Relaxed structures from a DFT study of interstitial O near the interface of monoclinic ZrO2(001) on amorphous SiO2

They can include metastable forms and reference structures, such as a clean host or a free molecule. Learned potentials proposed many of the starting structures, and made any amorphous part.

A periodic cell (O179Si39Zr50, charge +1, net moment 1 μB), relaxed in r2SCAN:
268
Lattice="11.5549 0 0 0.1303 11.6515 0 0 0 26.6745" pbc="T T T"
O 10.569 1.791 0.133
O 0.419 4.079 0.119
O 2.876 8.684 0.111
O 7.981 8.878 0.1
O 3.439 11.391 0.052
O 1.138 6.786 0.201
O 6.247 4.148 0.316
O 2.775 2.254 0.524
O 9.686 5.378 0.533
O 0.579 9.364 0.509
O 7.489 0.205 0.663
Zr 5.711 11.452 0.672
O 5.45 7.009 0.824
Zr 3.514 6.809 1.02
Zr 10.06 9.063 0.978
Zr 0.777 2.228 1.259
Zr 7.839 4.499 1.265
Zr 9.175 0.755 1.419
Zr 4.761 3.2 1.359
Zr 0.111 5.623 1.603
Zr 2.412 10.164 1.553
Zr 6.855 8.014 1.668
O 1.178 0.287 1.799
O 8.377 2.681 1.844
O 3.627 4.887 1.76
O 5.891 9.765 1.904
O 10.725 7.412 2.044
O 5.5 1.458 2.378
O 10.194 10.759 2.436
O 7.794 6.197 2.499
O 0.904 3.796 2.584
O 3.303 8.426 2.603
O 8.669 8.715 2.737
O 10.897 1.738 2.783
O 6.334 4.032 2.85
O 1.73 6.313 2.818
O 3.896 11.043 2.779
O 3.544 2.85 3.247
O 10.381 5.141 3.249
O 8.183 0.542 3.325
O 1.247 9.795 3.308
O 5.928 7.628 3.537
Zr 7.186 2.297 3.714
Zr 2.638 4.624 3.727
Zr 9.556 7.019 3.74
Zr 0.335 11.632 3.694
Zr 4.873 9.407 3.773
Zr 3.999 1.048 4.03
Zr 8.731 10.368 4.114
Zr 10.933 3.367 4.18
Zr 6.363 5.718 4.186
Zr 1.782 7.984 4.159
O 1.948 0.763 4.447
O 4.353 5.413 4.505
O 6.706 10.099 4.494
O 8.92 3.038 4.553
O 11.317 7.583 4.619
O 5.889 1.304 5.069
O 1.298 3.642 5.147
O 10.62 10.614 5.095
O 8.269 5.961 5.161
O 3.662 8.294 5.204
O 11.239 1.458 5.386
O 6.651 3.786 5.427
O 9.019 8.433 5.408
O 4.404 10.783 5.392
O 2.078 6.098 5.454
O 3.61 2.056 5.942
O 10.567 4.423 6.003
O 1.373 9.027 5.993
O 8.34 11.384 5.974
O 5.995 6.622 6.107
Zr 1.602 1.728 6.327
Zr 6.329 11.034 6.338
Zr 8.535 4.075 6.392
Zr 3.957 6.388 6.415
Zr 10.93 8.673 6.389
Zr 9.972 0.406 6.743
Zr 5.354 2.745 6.74
Zr 0.767 5.083 6.817
Zr 7.753 7.387 6.819
Zr 3.138 9.714 6.791
O 6.757 9.172 7.145
O 2.16 11.513 7.105
O 9.061 2.256 7.199
O 4.396 4.546 7.188
O 11.424 6.899 7.304
O 6.251 1.048 7.71
O 10.966 10.356 7.712
O 1.653 3.376 7.768
O 8.63 5.694 7.834
O 4.024 8.003 7.828
O 0.107 1.286 8.011
O 7.071 3.64 8.05
O 4.826 10.588 7.998
O 2.468 5.944 8.099
O 9.433 8.25 8.072
O 8.889 0.087 8.572
O 4.3 2.428 8.598
O 2.04 9.363 8.645
O 11.228 4.731 8.705
O 6.708 7.086 8.763
Zr 1.099 11.205 8.947
Zr 7.981 1.887 8.965
Zr 3.35 4.21 9.018
Zr 5.717 8.87 9.004
Zr 10.321 6.57 9.129
Zr 4.744 0.592 9.34
Zr 0.158 2.9 9.426
Zr 9.46 9.915 9.387
Zr 7.155 5.24 9.482
Zr 2.502 7.56 9.483
O 2.735 0.23 9.74
O 7.459 9.643 9.754
O 5.122 4.925 9.93
O 9.721 2.431 9.974
O 0.521 7.168 10.014
O 6.637 0.852 10.324
O 11.354 10.193 10.297
O 2.053 3.144 10.368
O 9.021 5.454 10.498
O 4.413 7.795 10.49
O 0.475 0.98 10.617
O 7.402 3.323 10.602
O 5.208 10.299 10.595
O 2.818 5.613 10.707
O 9.726 8.027 10.765
O 4.358 1.607 11.164
O 2.108 8.886 11.247
O 9.047 11.076 11.187
O 11.37 3.845 11.369
Zr 2.34 1.181 11.614
O 6.739 6.149 11.596
Zr 9.296 3.666 11.682
Zr 4.747 5.963 11.707
Zr 7.148 10.575 11.661
Zr 11.576 8.449 11.767
Zr 10.682 0.057 11.928
Zr 6.18 2.236 11.86
Zr 3.993 9.539 12.033
Zr 1.626 4.538 12.061
Zr 8.465 7.095 12.387
O 7.532 8.816 12.385
O 3.051 11.171 12.397
O 5.001 3.87 12.586
O 1.582 7.346 12.667
O 11.016 10.004 12.823
O 9.704 1.698 12.945
O 7.269 0.723 12.972
O 2.571 2.884 12.976
O 7.671 3.138 13.131
O 0.737 0.668 13.224
O 9.528 4.981 13.164
O 10.571 7.203 13.197
O 4.153 7.804 13.173
O 5.539 10.633 13.165
O 3.25 5.534 13.305
O 0.608 5.15 13.623
O 4.787 1.586 13.739
Si 4.039 3.084 13.661
Si 2.81 7.04 13.718
Si 8.291 1.768 13.759
Si 10.712 5.74 13.98
Si 5.1 0.044 14.353
O 8.227 6.989 14.373
O 1.614 9.934 14.357
Si 0.897 11.422 14.565
O 3.965 3.655 15.124
O 2.345 7.516 15.193
O 4.015 11.041 15.152
O 10.961 11.195 15.197
O 8.22 1.747 15.379
O 6.197 0.264 15.497
O 9.139 9.242 15.46
O 10.58 5.481 15.571
Si 1.636 8.917 15.641
Si 8.392 7.812 15.739
O 1.647 0.46 15.757
O 11.646 8.778 16.067
Si 10.466 9.911 16.073
Si 6.916 1.429 16.349
O 6.908 8.105 16.283
Si 2.993 11.22 16.381
O 5.996 2.764 16.533
Si 4.623 3.646 16.595
O 2.477 9.722 16.783
O 4.835 5.198 16.967
O 9.207 7.059 16.953
Si 10.415 5.985 17.107
O 3.497 3.003 17.546
O 3.531 0.35 17.61
O 0.27 6.635 17.576
O 10.2 10.404 17.571
O 4.757 7.807 17.659
Si 6.264 8.435 17.71
O 7.238 0.826 17.808
O 6.409 10.016 17.961
Si 4.323 6.287 18.067
O 10.131 4.847 18.269
O 2.743 6.167 18.296
Si 3.106 1.704 18.412
O 1.529 1.633 18.709
Si 1.262 6.488 18.844
Si 7.079 11.215 18.82
O 7.054 7.678 18.916
Si 10.108 10.726 19.143
O 5.14 5.911 19.41
O 10.796 0.43 19.454
O 8.519 10.849 19.489
O 3.999 1.789 19.735
Si 10.843 4.469 19.719
O 1.296 7.863 19.667
O 0.686 5.296 19.776
Si 0.385 1.495 19.855
O 11.179 2.909 19.92
Si 6.475 6.61 19.97
O 10.818 9.541 19.994
O 5.97 11.525 19.954
O 7.575 5.505 20.314
O 1.808 10.268 20.502
Si 0.715 9.061 20.55
Si 4.818 0.841 20.749
O 9.926 4.847 21.007
O 1.149 1.045 21.238
O 6.112 7.439 21.373
O 3.655 0.057 21.604
O 5.81 1.8 21.579
Si 8.44 5.024 21.595
Si 2.18 11.382 21.636
O 4.74 7.09 21.771
O 5.343 4.37 21.913
O 0.557 8.6 22.1
O 7.798 3.617 22.161
Si 6.263 3.111 22.381
Si 4.928 5.732 22.686
O 8.38 6.186 22.744
O 1.698 10.741 23.075
O 3.477 5.528 23.281
Si 0.754 9.441 23.467
O 5.998 2.66 23.928
O 6.014 5.934 23.862
Si 7.442 6.652 24
O 10.865 9.883 24.026
O 7.196 8.221 24.278
O 10.181 0.67 24.404
O 11.204 2.987 24.516
O 3.542 1.462 24.647
O 1.692 4.535 24.599
O 1.353 8.5 24.646
O 8.348 10.471 24.559
Si 3.182 5.077 24.796
O 10.781 5.531 24.83
Si 9.877 10.826 24.866
Si 4.825 2.439 24.995
Si 0.242 4.337 25.179
Si 11.142 1.588 25.276
O 4.145 3.87 25.32
O 8.189 6.073 25.332
Si 7.34 9.454 25.331
O 1.11 1.07 25.691
O 3.416 6.261 25.807
Si 9.728 6.262 25.818
O 6.001 10.238 25.764
Si 2.739 1.078 26.014
O 10.192 7.771 26.054
Si 1.378 8.271 26.242
O 5.298 1.779 26.412
O 10.031 10.821 26.489

A periodic cell (O179Si39Zr50, charge +1, net moment 1 μB), relaxed in r2SCAN:
268
Lattice="11.5549 0 0 0.1303 11.6515 0 0 0 26.6745" pbc="T T T"
O 10.619 1.874 0.106
O 0.588 4.133 0.053
O 2.935 8.723 0.117
O 8.048 8.929 0.113
O 3.504 11.423 0.076
O 1.226 6.81 0.225
O 6.219 4.197 0.308
O 2.821 2.298 0.516
O 0.624 9.389 0.518
O 7.528 0.283 0.626
O 9.768 5.345 0.561
Zr 5.76 11.493 0.655
O 5.522 7.048 0.8
Zr 3.586 6.825 0.984
Zr 10.112 9.085 0.988
Zr 0.823 2.258 1.241
Zr 7.84 4.532 1.229
Zr 9.222 0.797 1.403
Zr 4.785 3.217 1.393
Zr 0.17 5.636 1.593
Zr 2.46 10.191 1.567
Zr 6.902 8.058 1.672
O 1.226 0.322 1.804
O 8.397 2.721 1.822
O 3.659 4.923 1.77
O 5.929 9.812 1.895
O 10.773 7.429 2.045
O 5.529 1.47 2.38
O 10.231 10.788 2.435
O 7.833 6.217 2.48
O 0.937 3.817 2.565
O 3.339 8.44 2.602
O 8.719 8.736 2.739
O 10.926 1.763 2.767
O 6.367 4.054 2.84
O 1.746 6.33 2.844
O 3.921 11.058 2.802
O 8.215 0.565 3.301
O 3.575 2.873 3.261
O 10.438 5.166 3.261
O 1.282 9.821 3.313
O 5.969 7.654 3.526
Zr 0.234 0.007 3.69
Zr 7.221 2.318 3.703
Zr 2.666 4.654 3.734
Zr 9.599 7.032 3.737
Zr 4.903 9.427 3.773
Zr 4.027 1.066 4.04
Zr 8.767 10.394 4.109
Zr 10.963 3.387 4.171
Zr 6.398 5.74 4.177
Zr 1.811 8.004 4.158
O 1.975 0.787 4.448
O 8.95 3.053 4.546
O 4.387 5.439 4.497
O 6.74 10.121 4.486
O 11.347 7.604 4.623
O 5.922 1.328 5.064
O 1.324 3.659 5.139
O 10.652 10.632 5.096
O 8.301 5.977 5.155
O 3.691 8.316 5.199
O 11.264 1.473 5.386
O 6.68 3.808 5.417
O 9.049 8.451 5.41
O 4.435 10.8 5.395
O 2.11 6.112 5.458
O 3.637 2.057 5.953
O 10.591 4.434 6.001
O 1.4 9.026 6.007
O 8.37 11.409 5.965
O 6.025 6.64 6.097
Zr 1.626 1.737 6.33
Zr 6.36 11.047 6.332
Zr 8.563 4.087 6.386
Zr 3.987 6.403 6.411
Zr 10.954 8.683 6.395
Zr 10.001 0.416 6.747
Zr 5.385 2.765 6.733
Zr 0.789 5.095 6.814
Zr 7.781 7.404 6.816
Zr 3.161 9.73 6.789
O 6.784 9.188 7.138
O 2.156 11.513 7.092
O 9.087 2.266 7.197
O 4.41 4.558 7.171
O 11.442 6.908 7.308
O 6.274 1.059 7.702
O 10.989 10.363 7.721
O 1.67 3.385 7.76
O 8.651 5.703 7.835
O 4.041 8.015 7.816
O 0.122 1.296 8.024
O 7.094 3.648 8.038
O 4.846 10.598 7.989
O 2.485 5.952 8.098
O 9.453 8.26 8.08
O 8.912 0.092 8.577
O 4.336 2.451 8.593
O 11.239 4.734 8.697
O 2.075 9.383 8.672
O 6.728 7.098 8.751
Zr 8.005 1.897 8.96
Zr 3.362 4.218 9.01
Zr 5.732 8.879 8.993
Zr 1.105 11.21 8.955
Zr 10.329 6.572 9.133
Zr 4.763 0.603 9.314
Zr 0.164 2.914 9.426
Zr 9.482 9.92 9.405
Zr 7.173 5.249 9.475
Zr 2.51 7.561 9.478
O 2.738 0.297 9.683
O 7.473 9.647 9.757
O 5.138 4.94 9.898
O 9.734 2.446 9.977
O 0.531 7.147 10.017
O 6.654 0.857 10.312
O 11.381 10.186 10.315
O 2.049 3.174 10.359
O 9.037 5.454 10.518
O 4.426 7.819 10.462
O 7.415 3.335 10.593
O 5.211 10.312 10.584
O 0.483 0.987 10.659
O 2.841 5.624 10.705
O 9.74 8.015 10.776
O 4.361 1.6 11.138
O 9.061 11.059 11.204
O 2.103 8.786 11.307
O 11.368 3.881 11.372
Zr 2.361 1.186 11.582
O 6.747 6.155 11.556
Zr 9.301 3.669 11.694
Zr 4.756 5.953 11.689
Zr 7.149 10.575 11.655
Zr 6.19 2.233 11.838
Zr 11.572 8.382 11.801
Zr 10.711 0.014 11.965
Zr 3.993 9.518 12.004
Zr 1.607 4.577 12.063
O 2.949 11.111 12.291
Zr 8.433 7.084 12.408
O 7.535 8.827 12.394
O 5.013 3.889 12.542
O 1.555 7.172 12.682
O 11 9.927 12.829
O 9.697 1.674 12.93
O 2.563 2.878 12.922
O 7.26 0.692 12.961
O 7.662 3.11 13.123
O 4.151 7.739 13.094
O 9.527 4.914 13.244
O 5.469 10.632 13.173
O 3.286 5.458 13.316
O 10.516 7.151 13.252
O 0.633 0.543 13.377
O 4.859 1.643 13.647
Si 4.03 3.108 13.602
Si 8.286 1.737 13.74
O 0.6 5.089 13.695
Si 2.84 6.967 13.702
Si 10.707 5.696 14.047
Si 5.063 0.11 14.31
O 7.944 6.906 14.332
O 1.612 9.809 14.409
Si 0.765 11.224 14.668
O 3.834 11.385 15.038
O 3.87 3.524 15.106
O 2.498 7.458 15.188
O 10.852 10.816 15.276
O 8.208 1.693 15.358
O 6.143 0.24 15.485
O 10.583 5.537 15.66
O 9.357 8.607 15.714
Si 1.829 8.842 15.717
Si 8.177 7.486 15.808
O 1.404 0.259 15.947
Si 6.892 1.408 16.317
O 0.363 8.647 16.341
Si 10.549 9.539 16.25
O 6.849 8.14 16.42
Si 2.961 11.273 16.387
O 6.001 2.768 16.456
Si 4.62 3.631 16.524
O 4.815 5.225 16.721
O 2.783 9.686 16.728
O 8.531 6.328 16.915
Si 9.999 5.723 17.18
O 3.51 0.422 17.598
O 3.572 3.064 17.597
O 1.87 6.34 17.636
O 4.703 7.752 17.707
O 10.158 10.101 17.694
O 7.198 0.833 17.788
Si 6.178 8.455 17.847
Si 4.425 6.177 17.971
O 10.896 6.835 17.953
O 6.35 10.043 17.995
O 10.001 4.458 18.23
Si 3.124 1.766 18.435
O 2.923 5.901 18.573
O 1.544 1.725 18.722
Si 0.701 6.575 18.789
Si 7.056 11.241 18.826
O 5.316 5.638 19.194
O 6.793 7.808 19.22
Si 10.087 10.681 19.188
O 10.861 0.364 19.297
O 8.503 10.91 19.493
Si 10.736 4.301 19.715
O 0.5 5.24 19.671
O 1.074 7.832 19.691
Si 0.398 1.428 19.831
O 3.992 1.798 19.777
O 11.134 2.788 20.041
O 5.961 11.539 19.968
Si 6.322 6.522 20.09
O 10.739 9.617 20.221
O 7.582 5.605 20.425
O 1.823 10.16 20.539
Si 0.642 9.04 20.641
Si 4.813 0.837 20.774
O 9.88 4.768 21.008
O 1.144 0.939 21.204
O 5.525 6.878 21.471
O 3.662 0.012 21.603
O 5.817 1.76 21.624
Si 2.198 11.31 21.636
Si 8.442 5.028 21.658
O 5.277 4.272 22.028
O 7.781 3.627 22.2
O 0.555 8.552 22.182
Si 6.272 3.061 22.439
Si 5.109 5.784 22.596
O 8.46 6.179 22.825
O 1.736 10.709 23.094
O 3.627 5.912 23.175
Si 0.785 9.429 23.516
O 6.098 5.924 23.875
O 6.098 2.566 23.98
Si 7.512 6.642 24.074
O 10.919 9.911 24.092
O 7.278 8.221 24.314
O 10.243 0.721 24.408
O 1.738 4.795 24.414
O 11.411 3.007 24.472
O 3.57 1.471 24.644
Si 3.265 5.248 24.616
O 8.406 10.507 24.565
O 1.4 8.486 24.675
O 10.796 5.512 24.83
Si 9.928 10.883 24.888
Si 4.838 2.483 24.964
O 4.156 3.941 25.011
Si 0.375 4.403 25.118
Si 11.228 1.636 25.263
Si 7.405 9.485 25.339
O 8.222 6.061 25.427
O 1.162 1.061 25.726
O 3.512 6.285 25.782
O 6.058 10.261 25.757
Si 9.788 6.241 25.856
Si 2.797 1.101 26.026
O 10.241 7.754 26.086
Si 1.437 8.296 26.269
O 5.273 1.861 26.419
O 10.076 10.879 26.511

A periodic cell (O179Si39Zr50, charge +2), relaxed in r2SCAN:
268
Lattice="11.5549 0 0 0.1303 11.6515 0 0 0 26.6745" pbc="T T T"
O 10.633 1.875 0.106
O 0.59 4.149 0.053
O 2.934 8.739 0.123
O 8.052 8.925 0.109
O 3.524 11.443 0.071
O 1.222 6.829 0.206
O 6.231 4.199 0.296
O 2.829 2.311 0.518
O 0.617 9.402 0.5
O 7.528 0.298 0.62
O 9.766 5.347 0.553
Zr 5.748 11.497 0.684
O 5.48 7.048 0.806
Zr 10.108 9.086 1
Zr 3.544 6.843 1.058
Zr 0.83 2.264 1.244
Zr 7.852 4.531 1.234
Zr 9.237 0.798 1.408
Zr 4.786 3.222 1.412
Zr 0.159 5.633 1.602
Zr 2.462 10.209 1.57
Zr 6.897 8.045 1.666
O 1.232 0.332 1.797
O 8.397 2.714 1.807
O 3.672 4.924 1.773
O 5.946 9.809 1.894
O 10.781 7.433 2.041
O 5.533 1.464 2.377
O 10.234 10.783 2.43
O 7.831 6.216 2.473
O 0.938 3.823 2.567
O 3.342 8.448 2.6
O 8.713 8.731 2.734
O 10.926 1.763 2.763
O 6.372 4.048 2.834
O 1.775 6.338 2.81
O 3.939 11.061 2.784
O 10.435 5.168 3.248
O 8.218 0.566 3.294
O 3.583 2.876 3.259
O 1.282 9.826 3.295
O 5.965 7.651 3.512
Zr 0.237 0.013 3.698
Zr 7.224 2.316 3.716
Zr 2.669 4.655 3.744
Zr 9.6 7.037 3.747
Zr 4.914 9.433 3.779
Zr 4.029 1.067 4.05
Zr 8.768 10.396 4.115
Zr 10.967 3.388 4.181
Zr 6.4 5.738 4.186
Zr 1.811 8.011 4.162
O 1.979 0.786 4.442
O 8.954 3.055 4.538
O 4.389 5.439 4.495
O 6.745 10.114 4.489
O 11.352 7.599 4.618
O 5.926 1.335 5.063
O 1.33 3.668 5.137
O 10.654 10.643 5.089
O 8.305 5.984 5.15
O 3.693 8.327 5.192
O 11.27 1.482 5.383
O 6.686 3.816 5.415
O 2.112 6.123 5.446
O 9.059 8.457 5.41
O 4.444 10.814 5.384
O 3.639 2.069 5.942
O 10.594 4.443 5.992
O 1.396 9.052 5.973
O 8.371 11.419 5.957
O 6.027 6.654 6.087
Zr 1.629 1.746 6.339
Zr 6.364 11.053 6.34
Zr 8.566 4.092 6.395
Zr 3.987 6.411 6.419
Zr 10.959 8.688 6.402
Zr 5.383 2.775 6.741
Zr 10.002 0.422 6.752
Zr 0.794 5.105 6.821
Zr 7.784 7.409 6.824
Zr 3.161 9.74 6.784
O 6.8 9.201 7.144
O 2.172 11.532 7.089
O 9.089 2.27 7.195
O 4.42 4.57 7.172
O 11.452 6.92 7.308
O 6.272 1.064 7.701
O 10.984 10.368 7.711
O 1.668 3.39 7.757
O 8.655 5.705 7.832
O 4.043 8.028 7.81
O 0.124 1.296 8.024
O 7.095 3.65 8.037
O 4.848 10.602 7.981
O 2.489 5.958 8.095
O 9.456 8.259 8.088
O 8.903 0.089 8.575
O 4.321 2.453 8.581
O 2.041 9.379 8.6
O 11.234 4.739 8.683
O 6.727 7.098 8.737
Zr 8.002 1.898 8.963
Zr 3.364 4.235 9.021
Zr 5.732 8.884 8.998
Zr 1.108 11.212 8.955
Zr 10.334 6.576 9.139
Zr 4.758 0.608 9.315
Zr 0.165 2.924 9.428
Zr 9.482 9.921 9.416
Zr 7.169 5.255 9.479
Zr 2.52 7.595 9.49
O 2.739 0.28 9.696
O 7.475 9.624 9.78
O 5.145 4.933 9.9
O 9.734 2.449 9.97
O 0.547 7.132 10.019
O 6.652 0.853 10.312
O 11.376 10.202 10.298
O 2.038 3.206 10.36
O 4.444 7.819 10.445
O 9.035 5.463 10.521
O 7.419 3.334 10.592
O 5.203 10.317 10.581
O 0.485 1 10.663
O 2.861 5.643 10.712
O 9.775 8.005 10.791
O 4.356 1.629 11.119
O 2.124 8.853 11.227
O 9.057 11.048 11.216
O 11.353 3.916 11.356
O 6.754 6.168 11.545
Zr 2.36 1.211 11.585
Zr 9.297 3.658 11.688
Zr 4.76 5.954 11.698
Zr 7.133 10.569 11.669
Zr 6.188 2.231 11.841
Zr 0.096 8.34 11.808
Zr 3.934 9.512 11.971
Zr 10.849 11.646 11.956
Zr 1.587 4.622 12.074
O 2.982 11.164 12.335
Zr 8.467 7.07 12.381
O 7.569 8.821 12.403
O 5.034 3.897 12.543
O 1.509 7.002 12.715
O 11.044 9.9 12.807
O 9.701 1.671 12.915
O 2.563 2.902 12.906
O 7.261 0.688 12.958
O 7.667 3.103 13.12
O 4.097 7.728 13.06
O 9.479 4.926 13.247
O 5.466 10.63 13.169
O 10.533 7.12 13.262
O 0.626 0.534 13.377
O 3.313 5.42 13.35
O 4.858 1.655 13.628
Si 4.025 3.132 13.593
Si 8.294 1.729 13.732
O 0.537 4.946 13.741
Si 2.813 6.926 13.697
Si 10.685 5.663 14.056
Si 5.056 0.119 14.293
O 7.933 6.915 14.322
O 1.624 9.792 14.395
Si 0.767 11.206 14.658
O 3.828 11.418 15.036
O 3.857 3.489 15.116
O 2.504 7.442 15.189
O 10.853 10.785 15.258
O 8.219 1.685 15.351
O 6.138 0.246 15.472
O 10.551 5.521 15.672
O 9.39 8.569 15.717
Si 1.853 8.838 15.708
Si 8.177 7.49 15.799
O 1.39 0.232 15.952
Si 10.568 9.521 16.25
Si 6.899 1.404 16.302
O 6.013 2.769 16.449
O 6.871 8.184 16.415
O 0.395 8.647 16.361
Si 2.963 11.278 16.383
Si 4.627 3.611 16.515
O 4.824 5.214 16.695
O 2.813 9.684 16.711
O 8.492 6.319 16.911
Si 9.956 5.708 17.178
O 3.494 0.435 17.601
O 3.586 3.085 17.618
O 1.88 6.387 17.677
O 4.713 7.754 17.664
O 10.159 10.09 17.686
O 7.201 0.84 17.779
Si 6.18 8.483 17.835
Si 4.467 6.182 17.926
O 10.866 6.828 17.941
O 6.323 10.067 18.001
O 9.966 4.454 18.237
Si 3.117 1.779 18.439
O 2.924 5.944 18.534
O 1.534 1.761 18.714
Si 0.639 6.586 18.81
Si 7.051 11.261 18.823
O 5.299 5.655 19.186
O 6.774 7.825 19.212
Si 10.08 10.688 19.172
O 10.863 0.366 19.275
O 8.499 10.916 19.48
O 0.488 5.223 19.644
Si 10.71 4.289 19.713
O 1.044 7.831 19.7
Si 0.391 1.433 19.818
O 3.974 1.805 19.788
O 11.112 2.783 20.048
O 5.969 11.569 19.973
Si 6.309 6.542 20.087
O 10.727 9.629 20.218
O 7.57 5.626 20.416
O 1.819 10.158 20.533
Si 0.625 9.057 20.644
Si 4.805 0.849 20.78
O 9.872 4.788 21.003
O 1.141 0.94 21.186
O 5.508 6.893 21.465
O 3.659 0.01 21.602
O 5.792 1.777 21.645
Si 8.431 5.047 21.649
Si 2.195 11.316 21.625
O 5.258 4.293 22.035
O 7.768 3.647 22.185
O 0.539 8.561 22.181
Si 6.262 3.084 22.439
Si 5.1 5.806 22.601
O 8.452 6.199 22.815
O 1.724 10.723 23.085
O 3.625 5.947 23.199
Si 0.783 9.441 23.511
O 6.093 5.946 23.877
O 6.111 2.611 23.99
Si 7.511 6.661 24.068
O 10.919 9.909 24.105
O 7.272 8.238 24.312
O 10.254 0.724 24.408
O 1.733 4.8 24.408
O 11.411 3.014 24.472
Si 3.251 5.263 24.625
O 8.405 10.518 24.564
O 3.592 1.505 24.653
O 1.416 8.501 24.661
O 10.795 5.521 24.823
Si 9.928 10.89 24.885
Si 4.855 2.519 24.975
O 4.16 3.976 25.031
Si 0.369 4.409 25.117
Si 11.238 1.64 25.261
Si 7.407 9.496 25.341
O 8.22 6.077 25.42
O 1.177 1.071 25.716
Si 9.784 6.246 25.849
O 3.449 6.295 25.817
O 6.067 10.278 25.772
Si 2.807 1.119 26.025
O 10.243 7.757 26.084
Si 1.445 8.319 26.253
O 5.292 1.89 26.428
O 10.062 10.884 26.513
